Simulation summary

When a neutral Ca antisite on the Rb site in intermetallic Rb2CaMgBi2 (P-4m2) (24-atom supercell, elemental reference states) is calculated with SevenNet-0 (machine-learned potential), the formation energy is -0.26 eV.
When a (11-20) slab of Mg2SeTe (R-3m) (6.0 Å slab) is calculated with HSE06, the calculated band gap is 0.62 eV.
When intermetallic Ti4FePd3 (P4/mmm) is calculated with r²SCAN, the lattice constant a is 2.861 Å, the lattice constant c is 14.39 Å, the density is 7.990 g/cm³, the mean distance to the nearest neighbour is 2.670 Å and the shortest distance between two atoms is 2.522 Å.
When a sheet of WMoS2Se2 (C2/m) (1 layer) is calculated with r²SCAN (remark: doubtful), the electron affinity is 3.55 eV.
When a Ge dopant on a Sb site (9-fold site) in calcium cobalt antimonide (CaCo6Sb4) (P-6m2) (substitution level 1/12) is calculated with GGA-PBEsol (remark: doubtful), the net spin moment of the cell is 2.03 μB and the largest spin moment on one atom is 0.185 μB.
When a (100) slab of RuCeAsO (P4/nmm) (4.1 Å slab) is calculated with r²SCAN+SOC (remark: doubtful), the work function is 4.20 eV.
We ran r²SCAN on a neutral Zn vacancy in zinc aluminum telluride (Zn3Al2Te6) (R3) (33-atom supercell, elemental reference states) and found that its formation energy is 1.88 eV.
When a nanosheet of AsP5 is calculated with HSE06 (remark: doubtful), the electron affinity is 3.89 eV.